Simulation summary

| Crystal | Symmetry | Functional | Result |
|---|---|---|---|
| erbium orthotantalate (ErTaO4) | P2/c | DFT (r2SCAN) | mass density 9.50 g/cm3; energy relative to competing phases -65 meV/atom |
| FeLuB2 | Pnma | DFT (PBE) | mass density 9.54 g/cm3; energy relative to competing phases 0 meV/atom; E_coh per atom 5.95 eV/atom; Fermi-level density of states 0.28 per eV per atom |
| Hg2AgAsCl2 | I-42d | DFT (r2SCAN) | mass density 6.20 g/cm3; energy relative to competing phases 47 meV/atom; E_coh per atom 1.99 eV/atom |
| RuScSb | Pnma | r²SCAN+rVV10 | mass density 7.83 g/cm3; energy relative to competing phases 59 meV/atom; E_coh per atom 5.34 eV/atom; Fermi-level density of states 0.21 per eV per atom |